Computed values

Crystal; Symmetry; System; Theory; Remark; Result
gallium on the silicon site near the interface of a-SiO2 on a-InGaZnO4; -; 1.8 Å deep in the a-SiO2 layer measured from interface 2, bonded to 4 O; TASK; "one site in one model; one charge is only metastable; involves a charge at which the stack's own anions bond to each other; not converged with the cell's size; the same calculation in HSE06 missed its lab check"; "transition level above valence band of amorphous InGaZnO4 (+1/0) -0.38 eV; transition level above valence band of amorphous InGaZnO4 (+1/-1) -0.34 eV"
hydroxylated monoclinic ZrO2 (-111) facet with 4.5 μ-OH groups per nm²; -; "C atom (in C12H10Co2O6; bonded to 3 C and Co) of reacted dicobalt hexacarbonyl tert-butylacetylene (rearranged), adsorbed at a surface density of 0.75 × 10¹⁴ per cm²"; r²SCAN ΔSCF on r²SCAN+rVV10 geometries; "not checked against measurements; other products may be lower"; "core-level C 1s binding-energy shift (relative to C bonded to 2 C and 2 Co in gaseous CCTBA) -0.51 eV; initial-state part of the C 1s shift (relative to C bonded to 2 C and 2 Co in gaseous CCTBA) 0.07 eV; final-state (screening) part of the C 1s shift (relative to C bonded to 2 C and 2 Co in gaseous CCTBA) -0.58 eV"
MgO (magnesia); -; Al_Mg–H_i pair, charge +1, spin 1/2, about Cs symmetry, nucleus: O with 1 Al at 1.89 Å, 1 H at 1.98 Å and 5 Mg at 2.07 to 2.43 Å, 1.98 Å from the atom with the most spin; HSE06; this charge is never the stable one; "isotropic ¹⁷O hyperfine coupling a -87.4 MHz; axial ¹⁷O hyperfine coupling b (A∥ = a + 2b) -16.8 MHz; quadrupole coupling eQVzz/h of ¹⁷O -1.48 MHz; field-gradient asymmetry η 0.13; net spin on the atom (in its Voronoi cell) 0.099 electrons; net s spin on the atom (in its PAW sphere) 0.010 electrons"
additional C atom in a-Ru80P20; -; one cell, maximum saddle on the easiest long-range path, surrounding Ru at 1.87, 1.88, 2.03, 2.05 Å, zero-point energy excluded; r2SCAN; "not checked against measurements; for H in metallic glasses such barriers are mostly above the measured ones; a learned potential made the glass"; "activation energy of permeation (per atom, from diamond) 1.98 eV; activation energy of diffusion 1.28 eV"
perovskite-phase SrTiO3 with Pb occupying 1 of the Sr sites in 8 formula units; -; stress-free, space group R3, pseudocubic axes a ≤ b ≤ c, single domain at 0 K and fixed strain; PBEsol; "the same calculation in r2SCAN+rVV10 missed its lab check; seems to include a switch that may be irreversible; the cell is polar, so this may be a frozen ferroelectric's response; omits the quantum motion that keeps real SrTiO3 non-polar"; "permittivity between fields of ±1 MV/cm (along c) 294; polarization induced by 1 MV/cm (along c, in the stiffer sense) 9.66 μC/cm²; energy density stored at 1 MV/cm (along c, in the stiffer sense) 4.21 J/cm³; polarization induced by 1 MV/cm (along c, in the softer sense) 42.25 μC/cm²; energy density stored at 1 MV/cm (along c, in the softer sense) 5.32 J/cm³"
rhombohedral BTO; R3m, No. 160; point defect N_O; G₀W₀@r²SCAN + r²SCAN relaxation energies; "a charge may not be stable; the host's gap is unsure; not converged with the cell's size; not checked against measurements"; transition level above valence band (0/-1) 1.50 eV
ZrN (zirconium mononitride); Fm-3m, No. 225; point defect Sc_Zr, chemical potentials bounded by the elemental phases or spontaneous vacancy formation, competing compounds not considered; r2SCAN; not checked against measurements; "solution energy (Zr-rich, Sc from bulk Sc) -1.13 eV; solution energy (N-rich, Sc from bulk Sc) -3.34 eV"
amorphous oxide of Ga and Zn in the atomic ratio 5:1; -; "O atom (bonded to 2 Ga and 2 Zn; 3.08 Å from the defect) at an O vacancy (charge 0; the missing O was bonded to 3 Ga; nearest metals Ga at 1.2 Å, Ga at 1.7 Å, Ga at 2.6 Å, Ga at 3.1 Å and Ga at 3.1 Å)"; HSE06 on r²SCAN geometries; "such values missed their lab check; a learned potential made the glass; includes a lasting rearrangement of the glass"; quadrupole coupling C_Q of ¹⁷O 3.29 MHz
Pt(CH3)2(CO)···SiH2Cl2 precursor complex on the gas-phase oxidative-addition pathway to PtH(SiHCl2)(CH3)2(CO); -; multiplicity = 1; PBE0-D3(BJ)//ωB97X-D3(BJ); not checked against measurements; enthalpy at 298 K relative to the separated reactants -49.1 kJ/mol
In-Ga-Zn oxide (amorphous, 1:4:1 metal atomic ratio); -; "hydroxyl's O at interstitial H (charge -1; with two electrons trapped on metals)"; HSE06 on r²SCAN geometries; "such values missed their lab check; a learned potential made the glass; some sites may ionize in a larger cell; some sites aren't minima in HSE06; most sites include a lasting rearrangement of the glass; most sites are probably less stable than at charge +1"; "size of the quadrupole coupling C_Q of ¹⁷O (mean over the 4 sites where it's bonded to 1 In and 2 Ga) 5.45 MHz; size of the quadrupole coupling C_Q of ¹⁷O (mean over the 4 sites where it's bonded to 1 In, 1 Ga and 1 Zn) 5.68 MHz"
Co substituting for Al at the coincidence interface of Al-terminated θ-CuAl2(001) with two sheets of graphene; -; one solute in every 1.08 nm², 3:20 surface cells coincident, 15° twist, graphene lattice strained by 3.5% and -0.4%; r²SCAN+rVV10; "the same calculation in r2SCAN missed its lab check; an idealized interface, with no sites tried inside the graphene"; "Rice-Wang change in the work of separation per solute atom (negative if embrittling) (solute on the CuAl2 fracture surface) -0.06 eV; change in the work of separation per area (solute on the CuAl2 fracture surface) -0.01 J/m²"
SiH3SiH2SiH2 on Ni-terminated δ-Ni2Si(100) (b < a < c setting) with 5.7 Cl nm⁻² preadsorbed; -; in-plane cell area 1.05 nm²; RPBE//rev-vdW-DF2; "the same calculation in rev-vdW-DF2 missed its lab check on clean surfaces; an adsorbate has partly split"; "formation energy (against SiH4(g) and H2(g)) -0.13 eV; change in adsorption energy from the clean surface (positive if weaker) 2.36 eV"
Langmuir–Hinshelwood step Ti(CH3)Cl3* + H* → Ti(CH3)Cl2* + HCl* on H-precovered (17.1 H per nm²), Al-terminated Al3Ti(110); -; in-plane cell area 1.4 nm²; rev-vdW-DF2; "this method missed its lab check on clean surfaces' barriers; the barrier may be too high, as the path starts above the reactants' lowest state; the surface itself rearranges; the layer rearranges into a higher form than its reference, and a lower one may exist; the search may have missed a lower arrangement of the layer; a lower path, on which other bonds change too, may exist; it binds differently on the clean surface"; energy of the transition state less that on the clean surface, both relative to the gas 1.74 eV
chd adsorbed on Ru(0001) precovered with 1.3 cod per nm²; -; 1.59 nm² cell, chd: 1,3-cyclohexadiene, cod: 1,5-cyclooctadiene; r²SCAN+rVV10//rev-vdW-DF2; "the same calculation in rev-vdW-DF2 missed its lab check on clean surfaces; an adsorbed state may be short-lived; the clean surface's cell may differ in width"; change in adsorption energy from the clean surface (positive if weaker) 0.50 eV
rutile germania; P42/mnm, No. 136; Si_Ge–Va_O pair, charge 0, C2v symmetry, local vibrational mode: the highest of 2, mainly a stretch of O-Si; r2SCAN; -; "share of the mode's kinetic energy (on an O 1.67 Å from the defect's Si) 0.66; share of the mode's kinetic energy (on a nearby O) 0.12; share of the mode's kinetic energy (on the defect's Si) 0.11"
Rh(acac)(CO)2* on Rh(211) with 7.9 O per nm² preadsorbed; -; 1.78 nm² cell, acac: acetylacetonate; rev-vdW-DF2; the surface itself rearranges; "net Bader charge on the adsorbate 0.38 e; work function change on adsorption -0.80 eV; highest harmonic wavenumber of the adsorbate 3068 cm-1"
interstitial O in amorphous In-Zn oxide (In:Zn = 1:2); -; at a site where it rests at charge 0 as a peroxide ion, with O bonded to In at 2.18 Å, In at 2.23 Å, In at 2.32 Å, and O bonded to Zn at 2.02 Å, Zn at 2.05 Å, Zn at 2.27 Å; r2SCAN; "a learned potential made the glass; not checked against measurements, and a related check on crystals missed; a single hole may be bound too weakly; one site in one model; a lower form exists; includes a lasting rearrangement of the glass; a lower form of another sort isn't counted"; "transition level below conduction band (-1/-2) 0.72 eV; transition level above valence band (-1/-2) 0.10 eV"
lone H atom on free-standing graphene with a 90°-rotated C-C bond (Stone-Wales defect); -; at its landing site; RPBE-D3(0) on r²SCAN+rVV10 geometries; the spin state depends on the k-mesh; net spin moment 0.00 μB
a-InGaZnO4 cooled at a rate of 3 × 10¹² K/s; -; O atom (neighbours Ga at 1.86 Å (which has 4 O), Ga at 1.86 Å (5 O), Zn at 1.93 Å (4 O)), melt-quench model no. 6, without defects; r²SCAN ΔSCF; "not checked against measurements; a learned potential made the glass"; core-level O 1s binding-energy shift (relative to its element's mean in the defect-free film) 0.13 eV
TaAs; I41md; free-standing 2.34 nm thick (001) film, 16 atomic layers, unlike faces with the top one Ta-terminated, 300 K, current along the more conductive in-plane <100> axis; PBEsol on rescaled r²SCAN geometries; "not checked against measurements; a lower magnetic state may have been missed; the relaxation wasn't fully converged"; "ballistic conductance per width 8.68 G₀/nm; ballistic conductance per cross-sectional area 0.289 ×10¹⁵ S/m²; ratio to the bulk's ballistic conductance per area 7.12; ratio to the bulk's conductivity (at the same constant relaxation time) 5.12; share of the ballistic conductance in the majority spin channel 53 %"
amorphous oxide of Ga and Zn in the atomic ratio 2:1; -; O atom (neighbours Ga at 1.81 Å (which has 4 O), Ga at 1.84 Å (4 O), Ga at 1.90 Å (5 O)), melt-quench model no. 1, without defects, 1 eV smearing, energy calibration from the experimental ZnO peak position; r²SCAN with half a core hole; "not checked against measurements; a learned potential made the glass"; "peak cross-section of the O K-edge absorption (1st of 2 peaks) 0.95 Mb; peak cross-section of the O K-edge absorption (2nd of 2 peaks) 1.35 Mb"
clean gold (111) surface; -; ordered monolayer of the carboxylic acid C7H5F9O2 (R-COOH → RCOO* + ½ H2, R = 1H,1H,2H,2H-perfluorohexyl), packing density 3.43 molecules/nm², 1 per supercell; BEEF-vdW on rev-vdW-DF2 geometries; "this kind of calculation missed its lab check; such changes were mostly too negative; without the herringbone reconstruction"; change in work function on coating 1.25 eV
NaCl-type Zn0.67Mg0.33O with Al on 12.5% of cation sites, compensated by 6.25% cation-site vacancies; -; stress-free, Zn23Mg16Al6O48 SQS supercell, one configuration; LDA; the same calculation in HSE06 missed its lab check; calculated band gap (counting any defect levels) 2.20 eV
cubic SrTiO3 (Pm-3m) containing 1.0×10²¹ cm⁻³ substitutional F on O sites (2.08% site fraction); -; neutral dopants arranged periodically, fixed undoped r2SCAN cell, without spin-orbit interaction; LAK on r²SCAN geometries; "not checked against measurements; forms that distort the whole host were lower"; Fermi level above the conduction band edge (undoped host with as many electrons in jellium) 0.149 eV